Calculated properties

- isolated neutral H–Os atom pair, lowest electronic state found, relative to the separate atoms: scalar-relativistic PBE0 (remark: not checked against measurements; lacks spin-orbit coupling, which matters here) interaction energy at a separation of 1 Å 6.104 eV, interaction energy at a separation of 1.1 Å 2.164 eV, interaction energy at a separation of 1.2 Å -0.231 eV, interaction energy at a separation of 1.3 Å -1.634 eV
- an isolated pair of neutral F and Sc atoms, lowest electronic state found, spin-unrestricted: scalar-relativistic r²SCAN ⟨S^2⟩ at 0.9 Å separation 2.00, ⟨S^2⟩ at 1 Å separation 2.00, ⟨S^2⟩ at 1.1 Å separation 0.00, ⟨S^2⟩ at 1.2 Å separation 0.00, ⟨S^2⟩ at 1.3 Å separation 0.00, ⟨S^2⟩ at 1.4 Å separation 0.00
- a free-standing (101) film of 5 cation layers cut from tetragonal (P42/nmc) HfO2, indexed on a 3.6 × 3.6 × 5.2 Å cell, with 2 H2O taken up on each face per 45 Å² cell: r²SCAN+rVV10 (remark: not checked against measurements; it may have no barrier to the lower form; sensitive to the arrangement of H; only metastable; the k-mesh can miss a band edge) ionisation energy I (mean of top and bottom faces) 6.92 eV, mean electron affinity of the two faces 2.08 eV, calculated band gap (counting any surface states) 4.84 eV
- elementary step CH₃C(CH)CHC(CH₃)CH₂O* + * → CH₃C(C)CHC(CH₃)CH₂O* + H* on Ru(0001): harmonic transition-state theory on rev-vdW-DF2 (remark: this method missed its lab check on barriers) log10 of the forward rate constant in s⁻¹ at 200 °C 11.7, log10 of the forward rate constant in s⁻¹ at 300 °C 12.0, log10 of the forward rate constant in s⁻¹ at 400 °C 12.2, log10 of the reverse rate coefficient in s⁻¹ per surface site at 300 °C, for unit coverages of the reacting species 7.8
- the Σ15 (5-12)[11-2] symmetric tilt grain boundary in rock-salt TiN: DFT-r2SCAN (remark: not checked against measurements) grain boundary energy 2.602 J/m2, areal excess volume 1.11 Å
- polar orthorhombic HfO₂ (space group 29) with a cation-site Ce fraction of 6.25%, (111) film at +2% biaxial strain, one quasi-random Hf30Ce2O64 cell, uniform polarization reversal with oxygen crossing the cation planes, through Pbcm: r²SCAN+rVV10 VTS per cation 33.76 Å³, calculated band gap (at the transition state) 2.25 eV
- an isolated pair of neutral Mg and Al atoms, lowest electronic state found, positive if the Al end is positive: scalar-relativistic r²SCAN dipole moment at a separation of 0.1 Å 0.91 D, dipole moment at a separation of 0.125 Å 0.82 D, dipole moment at a separation of 0.15 Å 0.71 D, dipole moment at a separation of 0.2 Å 0.53 D, dipole moment at a separation of 0.25 Å 0.44 D, dipole moment at a separation of 0.3 Å 0.41 D
- fluorine at the coincidence-lattice interface of iridium (111) with the tantalum-terminated (0001) face of WC-type TaN, one solute atom per 1.02 nm², matched at 16:13 surface cells, rotated by 13.9°, TaN strained by 2.7% and 2.7%: DFT-PBEsol (remark: the same calculation in r2SCAN missed its lab check; an idealized interface, with no sites tried inside the TaN; the conductor would break within itself first) Δ(2γ_int) per solute atom in the Rice-Wang model, solute on the TaN fracture surface (negative = embrittling) -2.97 eV
- adsorbed CH₃CHNHCH₃ on Rh(111): optB88-vdW//rev-vdW-DF2 (remark: the same calculation in rev-vdW-DF2 missed its lab check) formation energy relative to CH₄(g), NH₃(g) and H₂(g) 1.27 eV
- low-density amorphous structure of InGaZnO₄ at 5.24 grams per cubic centimetre, O atom (bonded to 2 Ga and 1 Zn at 1.84 to 2.02 Å), defect-free, quenched sample 7: r²SCAN with semicore states (remark: such values missed their lab check; a learned potential made the glass) C_Q(¹⁷O) 5.34 MHz
- Hf(NEt2)4 adsorbed on α-cristobalite SiO2(101) with 2.4 OSiMe3 and 2.4 OH per nm², coverage 0.61 per nm², intact: ωB97M-V//r²SCAN+rVV10 (remark: not checked against measurements; one of several forms of this termination) adsorption energy E_ads (negative = exothermic) -1.10 eV
- electron-attachment-induced OH loss from gas-phase SnH₂(OH) giving SnH₂⁻: r²SCAN-D4//ωB97X-D3(BJ) (remark: not checked against measurements) reaction threshold energy from thermochemistry at 0 K 1.50 eV